DFT results

compound; space group; case; method; remark; result
Re3N; P-6m2; averaged over orientations, single crystal with fully diffuse surfaces; PBEsol + a Boltzmann size-effect model; "not checked against measurements; its bulk resistivity comes from a calculation that missed its lab check"; "thin-film resistivity at 295 K (5 nm thick) 22.6 μΩ cm; thin-film resistivity at 295 K (10 nm thick) 18.0 μΩ cm; thin-film resistivity at 295 K (20 nm thick) 15.7 μΩ cm; thin-film resistivity at 295 K (50 nm thick) 14.4 μΩ cm"
Nb2B3; Cmcm; (100) top surface, current along [001], single crystal with fully diffuse surfaces; r2SCAN + a Boltzmann size-effect model; "not checked against measurements; its bulk resistivity comes from a calculation that missed its lab check"; "thin-film resistivity at 295 K (5 nm thick) 18.3 μΩ cm; thin-film resistivity at 295 K (10 nm thick) 13.6 μΩ cm; thin-film resistivity at 295 K (20 nm thick) 11.1 μΩ cm"
orthorhombic MoPt2; #71; (100) single crystal, in-plane transport perpendicular to [010], fully diffuse surface scattering (p = 0); PBEsol + a Boltzmann size-effect model; "not checked against measurements; its bulk resistivity comes from a calculation that missed its lab check; the lattice has imaginary phonons at 295 K in one or more functionals"; "thin-film resistivity at 295 K (5 nm thick) 42.2 μΩ cm; thin-film resistivity at 295 K (10 nm thick) 33.6 μΩ cm; thin-film resistivity at 295 K (20 nm thick) 29.1 μΩ cm"
C14 Laves phase LuOs2; -; J ∥ [-12-10] on (10-10), single crystal, Fuchs-Sondheimer-type diffuse surfaces with p = 0; r2SCAN + a Boltzmann size-effect model; "not checked against measurements; its bulk resistivity comes from a calculation that missed its lab check; the mean free path is too short for Boltzmann transport to be reliable"; "thin-film resistivity at 295 K (5 nm thick) 132 μΩ cm; thin-film resistivity at 295 K (10 nm thick) 124 μΩ cm; thin-film resistivity at 295 K (20 nm thick) 120 μΩ cm"
Cu2Sb; P4/nmm; averaged over orientations, single crystal with fully diffuse surfaces; r2SCAN with spin–orbit coupling + a Boltzmann size-effect model; "not checked against measurements; its bulk resistivity comes from a calculation that missed its lab check"; "thin-film resistivity at 295 K (5 nm thick) 21.5 μΩ cm; thin-film resistivity at 295 K (10 nm thick) 15.9 μΩ cm; thin-film resistivity at 295 K (20 nm thick) 12.9 μΩ cm; thin-film resistivity at 295 K (50 nm thick) 11.1 μΩ cm"
cubic Laves phase Al2Lu; -; (001) single crystal, in-plane transport perpendicular to [110], fully diffuse surface scattering (p = 0); r2SCAN + a Boltzmann size-effect model; "not checked against measurements; its bulk resistivity comes from a calculation that missed its lab check"; "thin-film resistivity at 295 K (5 nm thick) 33.0 μΩ cm; thin-film resistivity at 295 K (10 nm thick) 27.0 μΩ cm; thin-film resistivity at 295 K (20 nm thick) 23.7 μΩ cm"
Re2C; P63/mmc; (11-20) top surface, current along [1-100], single crystal with fully diffuse surfaces; r2SCAN + a Boltzmann size-effect model; "not checked against measurements; its bulk resistivity comes from a calculation that missed its lab check"; "thin-film resistivity at 295 K (5 nm thick) 24.8 μΩ cm; thin-film resistivity at 295 K (10 nm thick) 18.4 μΩ cm; thin-film resistivity at 295 K (20 nm thick) 14.8 μΩ cm"
hexagonal Al3Ir; #194; J ∥ [11-20] on (0001), single crystal, Fuchs-Sondheimer-type diffuse surfaces with p = 0; r2SCAN + a Boltzmann size-effect model; "not checked against measurements; its bulk resistivity comes from a calculation that missed its lab check; the lattice has imaginary phonons at 295 K in one or more functionals"; "thin-film resistivity at 295 K (5 nm thick) 69.0 μΩ cm; thin-film resistivity at 295 K (10 nm thick) 47.2 μΩ cm; thin-film resistivity at 295 K (20 nm thick) 35.1 μΩ cm"
tetragonal LaOs2Si2; #139; J ∥ [010] on (101), single crystal, Fuchs-Sondheimer-type diffuse surfaces with p = 0; r2SCAN + a Boltzmann size-effect model; "not checked against measurements; its bulk resistivity comes from a calculation that missed its lab check"; "thin-film resistivity at 295 K (5 nm thick) 52.7 μΩ cm; thin-film resistivity at 295 K (10 nm thick) 39.5 μΩ cm; thin-film resistivity at 295 K (20 nm thick) 32.8 μΩ cm"
hcp Zn; P63/mmc; averaged over orientations, single crystal with fully diffuse surfaces; PBEsol + a Boltzmann size-effect model; -; "thin-film resistivity at 295 K (5 nm thick) 14.1 μΩ cm; thin-film resistivity at 295 K (10 nm thick) 9.97 μΩ cm; thin-film resistivity at 295 K (20 nm thick) 7.70 μΩ cm; thin-film resistivity at 295 K (50 nm thick) 6.27 μΩ cm"
cubic RhSi; #198; (001) single crystal, in-plane transport perpendicular to [100], fully diffuse surface scattering (p = 0); r2SCAN + a Boltzmann size-effect model; "not checked against measurements; its bulk resistivity comes from a calculation that missed its lab check; leaves out conduction by topological surface states"; "thin-film resistivity at 295 K (5 nm thick) 146 μΩ cm; thin-film resistivity at 295 K (10 nm thick) 111 μΩ cm; thin-film resistivity at 295 K (20 nm thick) 88.8 μΩ cm"
V2GaC MAX phase; -; J ∥ [-12-10] on (10-10), single crystal, Fuchs-Sondheimer-type diffuse surfaces with p = 0; r2SCAN + a Boltzmann size-effect model; "not checked against measurements; its bulk resistivity comes from a calculation that missed its lab check"; "thin-film resistivity at 295 K (5 nm thick) 27.7 μΩ cm; thin-film resistivity at 295 K (10 nm thick) 22.6 μΩ cm; thin-film resistivity at 295 K (20 nm thick) 19.9 μΩ cm"